1. 2H-zinc monoselenide, +1% uniaxial strain along [0001], other dimensions held: PBE+D3 calculated smallest direct gap 1.364 eV [experiment: unstrained ZnSe (hexagonal, P63mc): band gap 2.79 eV]